Calculated properties

Within r2SCAN meta-GGA, the (11-20) facet of Li2NbBiO6 (space group R-3) (slab thickness = 5.2 Å) is found to have an E_surf of 0.98 J/m^2.
The (100) surface of Ti2SiGe (space group C2/m) (4.4 Å film) was studied in WC (remark: doubtful: it includes the strain energy of another functional's geometry), where its E_surf equals 1.10 J/m^2.